Computed values

## PbY4Si3O13 (space group P6_3, hexagonal)
r2SCAN results
calculated band gap: 5.2 eV

## YTiRuO6 (space group Pna21)
r2SCAN results
remark: without LO-TO splitting
top optical phonon: 803 cm⁻¹